Simulation summary

Compound; Symmetry; Case; Theory; Remark; Result
Pt₃Pd₂Zn₄ intermetallic; P3̄m1; (112̄0) surface plane, film thickness 8.5 Å; hybrid DFT (HSE06); -; density of states within about 0.2 eV of the Fermi level 0.241 states/eV per atom
YMoO3; Pnma; (100) surface, 5.9 Å film; DFT (r2SCAN); "not the ground state; doubtful: the cell's symmetry or starting geometry may have kept it from a lower structure"; largest spin moment on one atom 0.529 μB
(010) Al₂NP surface; Cm; film thickness 6.9 Å; DFT (LDA); -; electron affinity 3.89 eV
Fe₁₃Ge₃ (iron germanide); Pm3̄m; molybdenum dopant on an iron site (site 1 of 4), substitution level 1/26; DFT (r2SCAN); doubtful: it includes the strain energy of another functional's geometry; substitution energy 1.20 eV